Calculated properties

Rb2ZnGeSe4 [P4/nbm]
functional: BEEF-vdW
calculated band gap: 1.39 eV

rhombohedral B$_{5}$PAs$_{3}$Sb [R3m, #160], +1% biaxial strain parallel to (0001), zero out-of-plane strain
functional: GFN1-xTB (tight binding)
mean electron effective mass: 0.39 m_e

monoclinic Pt$_{2}$Cu$_{3}$Au$_{3}$ [Pm, #6], Pm-ordered, unlike-pair fraction 33%
functional: PBEsol
remark: doubtful: two programs disagree under PBEsol
refractive index at 193 nm: 1.381

trigonal Co$_{6}$IrGe$_{4}$ [P3m1, #156]
functional: SevenNet-0 (machine-learned potential)
lowest optical phonon at the zone centre (negative if imaginary): 28.56 cm⁻¹

monoclinic Sn$_{2}$Cd$_{2}$Se$_{3}$Te [C2/m, #12]
functional: r²SCAN
volume: 26.4 Å³/atom

tetragonal RuBi$_{4}$Br$_{2}$ [I4/m, #87], +1% biaxial strain parallel to (110)
functional: HSE06+D3(BJ)
remark: doubtful: the cells may differ in a second way, such as a distortion that only some of them made, so their differences needn't come from the stated change
calculated smallest direct gap: 1.177 eV

trigonal Li$_{3}$AcBi$_{2}$ [P-3m1, #164]
functional: r²SCAN
calculated band gap: 0.54 eV

Hg4Te2SSe [Cm]
functional: Stillinger-Weber (force field)
volume: 29.9 Å³/atom

tetragonal TbMnSb$_{2}$ [P4/nmm, #129], +2.4% biaxial strain parallel to (001), zero out-of-plane strain
functional: PBEsol
density of states within about 0.2 eV of the Fermi level: 2.298 states/eV per atom
spin polarisation near the Fermi level: -65.23 %
largest spin moment on one atom: 5.787 μB
energy relative to the unstrained cell: 12.65 meV/atom
mean in-plane stress, positive in tension: 3.544 GPa

tetragonal MnAlGe [I4mm, #107]
functional: WC
formation energy: -0.24 eV/atom

rhombohedral SrCoF$_{6}$ [R-3m, #166]
functional: TASK
calculated band gap: 1.04 eV

monoclinic Ca$_{2}$TiSnPN$_{3}$ [Pm, #6], lattice fixed to that of Ca$_{2}$ZrSnPN$_{3}$
functional: HSE06
calculated band gap: 0.63 eV